Computed values

According to PBEsol, the Ru solute atom at the (110) surface of Mo (molybdenum) [No. 229] (unreconstructed, with the step along [1-11], on the vicinal (5 4 -1) surface with terraces 11.5 Å wide, one Ru per 8.1 Å of step, with Ru as an adatom on the terrace) has a height h above the ideal (unrelaxed) terrace of 1.69 Å and a shortest Ru-Mo interatomic distance of 2.36 Å.
According to PBEsol, the In solute atom at the (111) surface of Cu (copper) [No. 225] (unreconstructed, with the A step (close-packed, with a square microfacet), on the vicinal (557) surface with terraces 12.4 Å wide, one In per 7.6 Å of step, with In as an adatom on the terrace, in an fcc hollow) has a height h above the ideal (unrelaxed) terrace of 2.17 Å and a shortest In-Cu interatomic distance of 2.66 Å.